Q: What does PBEsol give for iron gallium silicide (Fe₃GaSi₂) in P6/mmm?
A: The bulk modulus K is 178 GPa.